Calculations on RbTl3I4 (Cmmm, No. 65) with DFT-PBEsol yield a bulk modulus of 16 GPa. With hybrid DFT (HSE06), we obtain for CsGeBiI6 (P312) an elastic constant C33 of 8.48 GPa, an elastic constant C44 of 3.38 GPa, a Poisson's ratio (Hill average) of 0.331, a longitudinal speed of sound in a polycrystal of 1.774 km/s, a transverse speed of sound in a polycrystal of 0.891 km/s and an elastic Debye temperature of 79.73 K.